1. BaLa2SnO6 [R3, No. 146], +3% uniaxial strain along [0001]: DFT-PBEsol (remark: without LO-TO splitting) maximum zone-center phonon frequency (no LO-TO splitting) 553 cm⁻¹